First-principles data

Task: estimate the r2SCAN on r2SCAN+rVV10 geometries result for a surface Cu atom (bonded to 8 Cu, and to Si of the adsorbate; level with the adsorbate-free surface's top heavy atom) beside reacted SiH2I2 (split into SiH2 (on Cu) and 2 × I (on Cu)) on adsorbate-free Cu(100) (areal coverage of 0.99 per square nanometer) (remark: other products may be lower).
Answer: Bader charge of Cu (ground state) -0.04 e and Bader charge of Cu (with the core hole, counting its charge) 0.46 e